When Sb4Se3STe2 (space group Pm, monoclinic) is calculated with LDA, the E_mix (ref. Sb2Se2Te and Sb2S2Te, both R3m) is -2.386 meV/atom.